Simulation summary

Formula  Symmetry  Case  Theory  Result
SnSi3O8  Immm  -  rigid-ion Morse (force field)  V/N 9 Å³/atom
InSnO3Br  Pmmm  Bi_Sn center, 1 out of 4  DFT-PBEsol  length of lattice vector a 3.662 Å; b 4.112 Å; lattice constant c 6.613 Å; ⟨dNN⟩ (dopant site, 6-fold coordination) 2.338 Å; ΔV_atom/V_atom 4.859 %
cubic zirconium nitride  -  Ti_Zr center, 1 out of 16  DFT-PBEsol  length of lattice vector a 4.537 Å; ⟨dNN⟩ (dopant site, 6-fold coordination) 2.223 Å; ΔV_atom/V_atom -1.150 %
AgAl3  C2/m  (001) surface, 14.4 Å film  PET-OMat-S (machine-learned potential)  surface energy per unit area 0.8 J m⁻²